r²SCAN+rVV10 run on Hf0.67Zr0.25Zn0.08Ox glass (remark: a learned potential made the glass) finished: harmonic phonon specific heat at 100 K = 0.131 kJ/(kg K), harmonic phonon specific heat at 150 K = 0.196 kJ/(kg K), harmonic phonon specific heat at 200 K = 0.246 kJ/(kg K), harmonic phonon specific heat at 250 K = 0.284 kJ/(kg K), harmonic phonon specific heat at room temperature = 0.311 kJ/(kg K), harmonic phonon specific heat at 400 K = 0.346 kJ/(kg K)
r2SCAN run on glassy Fe0.638P0.15V0.112C0.1 (remark: a learned potential made the glass) finished: harmonic phonon specific heat at 500 K = 0.502 kJ/(kg K), harmonic phonon specific heat at 600 K = 0.510 kJ/(kg K)
r2SCAN run on glassy Fe0.81P0.19 (remark: a learned potential made the glass) finished: harmonic phonon specific heat at 500 K = 0.471 kJ/(kg K), harmonic phonon specific heat at 600 K = 0.476 kJ/(kg K)
r²SCAN+rVV10 run on amorphous Al53Y47 oxynitride with 39% N (remark: a learned potential made the glass) finished: harmonic phonon specific heat at 500 K = 0.651 kJ/(kg K), harmonic phonon specific heat at 600 K = 0.677 kJ/(kg K)
r²SCAN+rVV10 run on Si0.68Li0.21Y0.11Ox glass (remark: a learned potential made the glass) finished: harmonic phonon specific heat at 100 K = 0.270 kJ/(kg K), harmonic phonon specific heat at 150 K = 0.422 kJ/(kg K), harmonic phonon specific heat at 200 K = 0.547 kJ/(kg K), harmonic phonon specific heat at 250 K = 0.649 kJ/(kg K), harmonic phonon specific heat at room temperature = 0.732 kJ/(kg K), harmonic phonon specific heat at 400 K = 0.856 kJ/(kg K)
r²SCAN+rVV10 run on amorphous Al79Ti21 oxide (remark: a learned potential made the glass) finished: harmonic phonon specific heat at 100 K = 0.217 kJ/(kg K), harmonic phonon specific heat at 150 K = 0.386 kJ/(kg K), harmonic phonon specific heat at 200 K = 0.535 kJ/(kg K), harmonic phonon specific heat at 250 K = 0.656 kJ/(kg K), harmonic phonon specific heat at room temperature = 0.751 kJ/(kg K), harmonic phonon specific heat at 400 K = 0.880 kJ/(kg K)
r²SCAN+rVV10 run on tin indium zinc oxide glass (In/(Sn+In+Zn) = 0.26, Zn/(Sn+In+Zn) = 0.12) (remark: a learned potential made the glass) finished: harmonic phonon specific heat at 500 K = 0.442 kJ/(kg K), harmonic phonon specific heat at 600 K = 0.456 kJ/(kg K)
r²SCAN+rVV10 run on Se0.52Te0.3In0.11Sn0.07 glass (remark: a learned potential made the glass) finished: harmonic phonon specific heat at 500 K = 0.246 kJ/(kg K), harmonic phonon specific heat at 600 K = 0.247 kJ/(kg K)
r2SCAN run on glassy Fe0.65B0.17P0.13Zr0.05 (remark: a learned potential made the glass) finished: harmonic phonon specific heat at 500 K = 0.502 kJ/(kg K), harmonic phonon specific heat at 600 K = 0.511 kJ/(kg K)
r²SCAN+rVV10 run on Ge0.39Sb0.28Se0.2Te0.13 glass (remark: a learned potential made the glass) finished: harmonic phonon specific heat at 100 K = 0.194 kJ/(kg K), harmonic phonon specific heat at 150 K = 0.226 kJ/(kg K), harmonic phonon specific heat at 200 K = 0.240 kJ/(kg K), harmonic phonon specific heat at 250 K = 0.248 kJ/(kg K), harmonic phonon specific heat at room temperature = 0.252 kJ/(kg K), harmonic phonon specific heat at 400 K = 0.257 kJ/(kg K)
r²SCAN+rVV10 run on amorphous Zr37Hf27Ti19La17 oxide (remark: a learned potential made the glass) finished: harmonic phonon specific heat at 100 K = 0.156 kJ/(kg K), harmonic phonon specific heat at 150 K = 0.238 kJ/(kg K), harmonic phonon specific heat at 200 K = 0.302 kJ/(kg K), harmonic phonon specific heat at 250 K = 0.349 kJ/(kg K), harmonic phonon specific heat at room temperature = 0.383 kJ/(kg K), harmonic phonon specific heat at 400 K = 0.425 kJ/(kg K)
r²SCAN+rVV10 run on silicon aluminum strontium oxynitride glass (Si0.58Al0.33Sr0.09O1.122N0.415) (remark: a learned potential made the glass) finished: harmonic phonon specific heat at 500 K = 0.895 kJ/(kg K), harmonic phonon specific heat at 600 K = 0.951 kJ/(kg K)